Simulation summary

Calculations on a surface Al atom (bonded to 3 O, and to O of the adsorbate; 0.2 Å below the adsorbate-free surface's top heavy atom) beside adsorbed atomic O on clean amorphous Al2O3 surface (surface concentration Γ = 0.90 nm⁻²) with r2SCAN ΔSCF on r2SCAN+rVV10 geometries (remark: one small patch, and a learned potential made the glass; its calibration, in a metal, may not carry over) yield a core-level Al 2p3/2 binding energy (from the vacuum level of the adsorbate-free surface, calibrated to one measured line) of 79.86 eV.